Calculations on molybdenum dioxide (001) (#227) (d_slab = 6.1 Å) with BLYP yield a DOS within ~0.2 eV of E_F of 0.452 states/eV per atom.